Calculated properties

At the DFT-PBEsol level, a two-dimensional crystal of MnTe shows a mean distance to the nearest neighbour of 2.532 Å, a height between the outermost atoms of 3.509 Å, a lattice constant a of 3.651 Å and a mean distance from the Mn site to its 8 nearest neighbours of 2.557 Å.
At the DFT-r2SCAN level, AgI (Cmcm) (on the lattice of InI) shows a mean distance to the nearest neighbour of 2.762 Å and a mean distance from the Ag site to its 7 nearest neighbours of 3.569 Å.
At the DFT-PBE level, a two-dimensional crystal of In3GaSe4 (+4.8% uniaxial strain in its plane, at right angles to a shortest lattice vector, other dimensions held) shows a mean distance to the nearest neighbour of 2.631 Å, a height between the outermost atoms of 5.246 Å, a shortest distance from Se to its first shell of neighbours of 2.555 Å and a longest distance from Se to its first shell of neighbours of 2.761 Å.
According to DFT-PBE, GeSiO4 (P2) (on the lattice of SnSiO4) has a mean distance to the nearest neighbour of 1.676 Å and a mean distance from the Ge site to its 4 nearest neighbours of 1.765 Å.
According to DFT-PBEsol, TiSi4C5 (R3m) (+2% biaxial strain in the (0001) plane, other dimensions held) has a mean distance to the nearest neighbour of 1.918 Å, a shortest distance from C to its first shell of neighbours of 1.892 Å and a longest distance from C to its first shell of neighbours of 2.067 Å.
At the DFT-PBEsol level, Cd5Zn5S2Te8 (Cm) (+2% biaxial strain in the (100) plane, other dimensions held) shows a mean distance to the nearest neighbour of 2.629 Å, a shortest distance from Cd to its first shell of neighbours of 2.528 Å and a longest distance from Cd to its first shell of neighbours of 2.817 Å.
According to DFT (LDA), GaGeSbTe4 (I-4m2) (on the lattice of ScGeSbTe4) has a mean distance to the nearest neighbour of 2.913 Å and a mean distance from the Ga site to its 6 nearest neighbours of 2.922 Å.
At the DFT-PBE level, rock-salt PbTe (Fm-3m) (+2% uniaxial strain along [001], other dimensions held) shows a mean distance to the nearest neighbour of 3.285 Å, a shortest distance from Te to its first shell of neighbours of 3.285 Å and a longest distance from Te to its first shell of neighbours of 3.350 Å.
According to DFT-PBE, Hf2PtNiGe2 (P-4m2) (+2% biaxial strain in the (001) plane, other dimensions held) has a mean distance to the nearest neighbour of 2.614 Å, a shortest distance from Pt to its first shell of neighbours of 2.677 Å and a longest distance from Pt to its first shell of neighbours of 2.690 Å.
At the DFT-r2SCAN level, Al4PAs3 (Cm) (on the lattice of Ga4PAs3) shows a mean distance to the nearest neighbour of 2.410 Å and a mean distance from the Al site to its 4 nearest neighbours of 2.430 Å.
According to DFT-PBE, a two-dimensional crystal of ZrSnS2Se2 has a mean distance to the nearest neighbour of 2.600 Å, a height between the outermost atoms of 3.208 Å, a lattice constant a of 3.734 Å, a lattice constant b of 6.640 Å and a mean distance from the Sn site to its 6 nearest neighbours of 2.687 Å.
According to DFT-PBEsol, a two-dimensional crystal of NbCoTe2 (+1% biaxial strain in its plane) has a mean distance to the nearest neighbour of 2.528 Å, a height between the outermost atoms of 4.635 Å, a shortest distance from Co to its first shell of neighbours of 2.458 Å and a longest distance from Co to its first shell of neighbours of 2.876 Å.
According to DFT (LDA), PdFe (Pm-3m) (on the lattice of CoFe) has a mean distance to the nearest neighbour of 2.394 Å and a mean distance from the Pd site to its 8 nearest neighbours of 2.394 Å.
According to DFT-PBE, SnAs2S2Te2 (I-4m2) (on the lattice of SnIn2S2Te2) has a mean distance to the nearest neighbour of 2.692 Å and a mean distance from the As site to its first shell of neighbours of 2.869 Å.
According to DFT-PBEsol, CuGa5Se8 (P-42m) has a mean distance to the nearest neighbour of 2.404 Å, a lattice constant a of 5.423 Å, a lattice constant c of 11.02 Å and a mean distance from the Ga site to its 4 nearest neighbours of 2.434 Å.
At the DFT-r2SCAN level, TiSi3O8 (P3m1) (+4.5% biaxial strain in the (10-10) plane, other dimensions held) shows a mean distance to the nearest neighbour of 1.668 Å, a shortest distance from Ti to its first shell of neighbours of 1.807 Å and a longest distance from Ti to its first shell of neighbours of 1.909 Å.
According to DFT-PBE, CdHgZn2S4 (P3m1) (-3% biaxial strain in the (0001) plane, other dimensions held) has a mean distance to the nearest neighbour of 2.390 Å, a shortest distance from Cd to its first shell of neighbours of 2.488 Å and a longest distance from Cd to its first shell of neighbours of 2.496 Å.
At the DFT-PBE level, CsSe2O6 (R-3m) (on the lattice of CsTe2O6) shows a mean distance to the nearest neighbour of 2.094 Å and a mean distance from the Se site to its 6 nearest neighbours of 2.005 Å.
At the DFT-PBEsol level, SrMgSe2 (R-3m) (+1.5% biaxial strain in the (0001) plane, other dimensions held) shows a mean distance to the nearest neighbour of 2.887 Å, a shortest distance from Sr to its first shell of neighbours of 3.074 Å and a longest distance from Sr to its first shell of neighbours of 3.074 Å.
At the DFT-PBEsol level, Pt5Rh3 (I4/mmm) (+1% biaxial strain in the (001) plane, other dimensions held) shows a mean distance to the nearest neighbour of 2.747 Å, a shortest distance from Pt to its first shell of neighbours of 2.747 Å and a longest distance from Pt to its first shell of neighbours of 2.763 Å.
At the DFT-PBEsol level, CdCr2O4 (Fd-3m) (on the lattice of CoCr2O4) shows a mean distance to the nearest neighbour of 1.926 Å and a mean distance from the Cd site to its 4 nearest neighbours of 2.020 Å.
According to DFT-r2SCAN, In4P2NSb (R3m) (+1% biaxial strain in the (0001) plane, other dimensions held) has a mean distance to the nearest neighbour of 2.456 Å, a shortest distance from P to its first shell of neighbours of 2.519 Å and a longest distance from P to its first shell of neighbours of 2.594 Å.
According to DFT-PBEsol, BaCaTi2O6 (P4/mmm) (on the lattice of BaSrTi2O6) has a mean distance to the nearest neighbour of 2.114 Å and a mean distance from the Ca site to its 12 nearest neighbours of 2.738 Å.
According to DFT-PBE, a sheet of As2Se3 has a mean distance to the nearest neighbour of 2.678 Å, a height between the outermost atoms of 6.469 Å, a lattice constant a of 3.808 Å and a mean distance from the As site to its 6 nearest neighbours of 2.732 Å.